Calculated properties

Pd<sub>2</sub>ScYSb<sub>2</sub> (space group Pm) by r2SCAN -> nearest neighbours (Sc–Pd) 2.71 Å, nearest neighbours (Pd–Sb) 2.72 Å, nearest neighbours (Y–Pd) 2.81 Å
RbRaNbS4 (space group P21/m) by r2SCAN+rVV10 -> nearest neighbours (Nb–S) 2.26 Å, nearest neighbours (Ra–S) 3.23 Å, nearest neighbours (Rb–S) 3.37 Å
VLi<sub>3</sub>F<sub>6</sub> (space group Pna2<sub>1</sub>) by r2SCAN+U -> nearest neighbours (Li–F) 1.86 Å, nearest neighbours (V–F) 1.91 Å
AuPdHf<sub>4</sub> (space group P4/mmm) by r2SCAN -> nearest neighbours (Hf–Pd) 2.88 Å, nearest neighbours (Hf–Au) 2.96 Å
Bi<sub>2</sub>WTi<sub>8</sub> (space group C2/m) by r2SCAN -> nearest neighbours (Ti–W) 2.47 Å, nearest neighbours (Ti–Ti) 2.67 Å, nearest neighbours (Ti–Bi) 2.91 Å
KBrF2 (space group R-3m) by r2SCAN -> nearest neighbours (Br–F) 1.98 Å, nearest neighbours (K–F) 2.68 Å
NaK<sub>5</sub>F<sub>6</sub> (space group C2/m) by r2SCAN -> nearest neighbours (Na–F) 2.44 Å, nearest neighbours (K–F) 2.59 Å
NaRbCsAs (space group P-3m1) by r2SCAN+rVV10 -> nearest neighbours (Na–As) 3.12 Å, nearest neighbours (Rb–Na) 3.59 Å, nearest neighbours (Cs–As) 3.69 Å
Ru<sub>4</sub>Y<sub>2</sub>Ge<sub>3</sub>P (space group P4mm) by r2SCAN -> nearest neighbours (Ru–P) 2.32 Å, nearest neighbours (Ru–Ge) 2.42 Å, nearest neighbours (Y–Ru) 3.16 Å, nearest neighbours (Y–Ge) 3.18 Å
Co<sub>4</sub>Mn<sub>3</sub>Ti (space group Im-3m) by r2SCAN -> nearest neighbours (Mn–Co) 2.50 Å, nearest neighbours (Ti–Co) 2.50 Å
Rb2TeI2Br4 (space group I4/m) by r2SCAN+rVV10 -> nearest neighbours (Te–Br) 2.72 Å, nearest neighbours (Te–I) 2.94 Å, nearest neighbours (Rb–Br) 3.58 Å
Al<sub>4</sub>ZnPt<sub>3</sub>Sr<sub>2</sub> (space group P-4m2) by r2SCAN -> nearest neighbours (Pt–Al) 2.55 Å, nearest neighbours (Zn–Al) 2.55 Å, nearest neighbours (Sr–Al) 3.33 Å
Hg2GePo4 (space group I-4) by r2SCAN+rVV10 -> nearest neighbours (Ge–Po) 2.71 Å, nearest neighbours (Hg–Po) 2.92 Å
AlB (space group R3m) by r2SCAN -> nearest neighbours (B–B) 1.74 Å, nearest neighbours (Al–B) 2.11 Å
CaFe<sub>2</sub>Se<sub>4</sub>O<sub>12</sub> (space group P1) by r2SCAN+U -> nearest neighbours (Se–O) 1.69 Å, nearest neighbours (Fe–O) 1.97 Å, nearest neighbours (Ca–O) 2.38 Å
In<sub>2</sub>ScKBr<sub>6</sub> (space group R-3) by r2SCAN+rVV10 -> nearest neighbours (Sc–Br) 2.64 Å, nearest neighbours (K–Br) 3.20 Å, nearest neighbours (In–Br) 3.22 Å